{"formula": "Ge4Ir3PdSr2", "sg": "P-4m2", "xc": "r2SCAN", "worst-axis ρ_0λ [×10⁻¹⁶ Ω m²]": 47.2}
{"formula": "Ba2CsN15", "sg": "Pnma", "xc": "r²SCAN shifted to the HSE06 gap", "static refractive index n(0)": 1.83, "high-frequency relative permittivity": 3.34, "n at 589 nm": 1.87, "static electronic birefringence": 0.144, "birefringence at 589 nm": 0.159, "Abbe value": 26}